First-principles data

Q: What does transition-state theory with Eckart tunneling on ωB97M-V//ωB97X-D3(BJ) give for the gas-phase reaction SiCl(CH₃)₃ + CH₃OH → Si(CH₃)₃(OCH₃) + HCl (remark: this method missed its lab check on rates)?
A: The log10 of the rate constant in cm³ molecule⁻¹ s⁻¹ (100 °C, high-pressure limit) is -27.7, the log10 of the rate constant in cm³ molecule⁻¹ s⁻¹ (200 °C, high-pressure limit) is -24.9, the log10 of the rate constant in cm³ molecule⁻¹ s⁻¹ (300 °C, high-pressure limit) is -23.1 and the log10 of the rate constant in cm³ molecule⁻¹ s⁻¹ (400 °C, high-pressure limit) is -21.8.

Task: estimate the transition-state theory with Eckart tunneling on PBE0-D3(BJ)//ωB97X-D3(BJ) result for the gas-phase oxidative addition WCp2 + NH3 → WH(NH2)Cp2 (remark: the same calculation in ωB97M-V missed its lab check on rates; needs a change of spin, so may be far slower; may be far slower at low pressure; strong spin-orbit coupling is left out).
Answer: log10 of the rate constant in cm³ molecule⁻¹ s⁻¹ (100 °C, singlet path, high-pressure limit) -18.3, log10 of the rate constant in cm³ molecule⁻¹ s⁻¹ (200 °C, singlet path, high-pressure limit) -17.4, log10 of the rate constant in cm³ molecule⁻¹ s⁻¹ (300 °C, singlet path, high-pressure limit) -16.8 and log10 of the rate constant in cm³ molecule⁻¹ s⁻¹ (400 °C, singlet path, high-pressure limit) -16.3

Task: estimate the transition-state theory with Eckart tunneling on PW6B95-D3(BJ)//ωB97X-D3(BJ) result for the gas-phase reaction HN(CH3)2 + cyclo[CH2SiH2CH2SiH2] → CH3N(CH3)SiH2CH2SiH2CH3 (second reactant: a molecular model of a carbosilane ring of two Si; surface modeled: a low-k organosilicate) (remark: not checked against measurements).
Answer: log10 of the rate constant in cm³ molecule⁻¹ s⁻¹ (100 °C, high-pressure limit) -29.2, log10 of the rate constant in cm³ molecule⁻¹ s⁻¹ (200 °C, high-pressure limit) -26.1, log10 of the rate constant in cm³ molecule⁻¹ s⁻¹ (300 °C, high-pressure limit) -24.1 and log10 of the rate constant in cm³ molecule⁻¹ s⁻¹ (400 °C, high-pressure limit) -22.6

Task: estimate the transition-state theory with Eckart tunneling on PW6B95-D3(BJ)//ωB97X-D3(BJ) result for the abstraction MoF₆(g) + H(g) → MoF₅(g) + HF(g) (remark: not checked against measurements).
Answer: log10 of the rate constant in cm³ molecule⁻¹ s⁻¹ (100 °C, high-pressure limit) -12.3, log10 of the rate constant in cm³ molecule⁻¹ s⁻¹ (200 °C, high-pressure limit) -11.8, log10 of the rate constant in cm³ molecule⁻¹ s⁻¹ (300 °C, high-pressure limit) -11.4 and log10 of the rate constant in cm³ molecule⁻¹ s⁻¹ (400 °C, high-pressure limit) -11.0

Q: What does transition-state theory with Eckart tunneling on ωB97M-V//ωB97X-D3(BJ) give for the gas-phase ligand exchange Mo(CH2CHCH2)Cp(CO)2 + BH3 → MoHCp(CO)2 + BH2CH2CHCH2 (remark: not checked against measurements)?
A: The log10 of the rate constant in cm³ molecule⁻¹ s⁻¹ (100 °C, high-pressure limit) is -24.0, the log10 of the rate constant in cm³ molecule⁻¹ s⁻¹ (200 °C, high-pressure limit) is -20.3, the log10 of the rate constant in cm³ molecule⁻¹ s⁻¹ (300 °C, high-pressure limit) is -18.2 and the log10 of the rate constant in cm³ molecule⁻¹ s⁻¹ (400 °C, high-pressure limit) is -17.2.

Q: What does transition-state theory with Eckart tunneling on PBE0-D3(BJ)//ωB97X-D3(BJ) give for the gas-phase protolysis NiCp2 + HI → NiCpI + CpH (remark: the same calculation in ωB97M-V missed its lab check on rates)?
A: The log10 of the rate constant in cm³ molecule⁻¹ s⁻¹ (100 °C, high-pressure limit) is -20.4, the log10 of the rate constant in cm³ molecule⁻¹ s⁻¹ (200 °C, high-pressure limit) is -18.7, the log10 of the rate constant in cm³ molecule⁻¹ s⁻¹ (300 °C, high-pressure limit) is -17.7 and the log10 of the rate constant in cm³ molecule⁻¹ s⁻¹ (400 °C, high-pressure limit) is -16.9.

Task: estimate the transition-state theory with Eckart tunneling on r²SCAN-D4//ωB97X-D3(BJ) result for the gas-phase protolysis TaCl5 + (CH3)2NNH2 → Ta(CH3N(CH3)NH)Cl4 + HCl (remark: the same calculation in ωB97M-V missed its lab check on rates).
Answer: log10 of the rate constant in cm³ molecule⁻¹ s⁻¹ (100 °C, high-pressure limit) -14.1, log10 of the rate constant in cm³ molecule⁻¹ s⁻¹ (200 °C, high-pressure limit) -14.4, log10 of the rate constant in cm³ molecule⁻¹ s⁻¹ (300 °C, high-pressure limit) -14.5 and log10 of the rate constant in cm³ molecule⁻¹ s⁻¹ (400 °C, high-pressure limit) -14.5

Q: What does transition-state theory with Eckart tunneling on PW6B95-D3(BJ)//ωB97X-D3(BJ) give for gas-phase ligand exchange between GeCl₄ and BH₃ to form GeHCl₃ and BH₂Cl (remark: not checked against measurements)?
A: The log10 of the rate constant in cm³ molecule⁻¹ s⁻¹ (100 °C, high-pressure limit) is -18.0, the log10 of the rate constant in cm³ molecule⁻¹ s⁻¹ (200 °C, high-pressure limit) is -16.9, the log10 of the rate constant in cm³ molecule⁻¹ s⁻¹ (300 °C, high-pressure limit) is -16.1 and the log10 of the rate constant in cm³ molecule⁻¹ s⁻¹ (400 °C, high-pressure limit) is -15.6.

Q: What does transition-state theory with Eckart tunneling on PW6B95-D3(BJ)//ωB97X-D3(BJ) give for the gas-phase silylation MoCp(CO)2(NO) + SiH4 → Mo(SiH3)(CO)2(NO) + CpH (remark: not checked against measurements)?
A: The log10 of the rate constant in cm³ molecule⁻¹ s⁻¹ (100 °C, high-pressure limit) is -46.3, the log10 of the rate constant in cm³ molecule⁻¹ s⁻¹ (200 °C, high-pressure limit) is -39.3, the log10 of the rate constant in cm³ molecule⁻¹ s⁻¹ (300 °C, high-pressure limit) is -34.8 and the log10 of the rate constant in cm³ molecule⁻¹ s⁻¹ (400 °C, high-pressure limit) is -31.5.

Q: What does transition-state theory with Eckart tunneling on ωB97M-V//ωB97X-D3(BJ) give for the gas-phase reaction Mo(CO)5 + Si(OH)(OSiH3)3 → MoH(OSi(OSiH3)3)(CO)5 (second reactant: a molecular model of a lone silanol; surface modeled: silica) (remark: not checked against measurements)?
A: The log10 of the rate constant in cm³ molecule⁻¹ s⁻¹ (100 °C, high-pressure limit) is -25.0, the log10 of the rate constant in cm³ molecule⁻¹ s⁻¹ (200 °C, high-pressure limit) is -23.3, the log10 of the rate constant in cm³ molecule⁻¹ s⁻¹ (300 °C, high-pressure limit) is -22.1 and the log10 of the rate constant in cm³ molecule⁻¹ s⁻¹ (400 °C, high-pressure limit) is -21.3.

Task: estimate the transition-state theory with Eckart tunneling on ωB97M-V//ωB97X-D3(BJ) result for gas-phase ligand exchange between VOCl₃ and Si₂H₆ to form VH(O)Cl₂ and SiH₃SiH₂Cl (remark: not checked against measurements).
Answer: log10 of the rate constant in cm³ molecule⁻¹ s⁻¹ (100 °C, high-pressure limit) -28.2, log10 of the rate constant in cm³ molecule⁻¹ s⁻¹ (200 °C, high-pressure limit) -25.3, log10 of the rate constant in cm³ molecule⁻¹ s⁻¹ (300 °C, high-pressure limit) -23.3 and log10 of the rate constant in cm³ molecule⁻¹ s⁻¹ (400 °C, high-pressure limit) -22.0

Q: What does transition-state theory with Eckart tunneling on ωB97M-V//ωB97X-D3(BJ) give for the homogeneous gas reaction in which Ni(PF₃)₃ oxidatively adds HCl to afford NiHCl(PF₃)₃ (remark: this method missed its lab check on rates; may be far slower at low pressure)?
A: The log10 of the rate constant in cm³ molecule⁻¹ s⁻¹ (100 °C, high-pressure limit) is -15.3, the log10 of the rate constant in cm³ molecule⁻¹ s⁻¹ (200 °C, high-pressure limit) is -14.9, the log10 of the rate constant in cm³ molecule⁻¹ s⁻¹ (300 °C, high-pressure limit) is -14.6 and the log10 of the rate constant in cm³ molecule⁻¹ s⁻¹ (400 °C, high-pressure limit) is -14.4.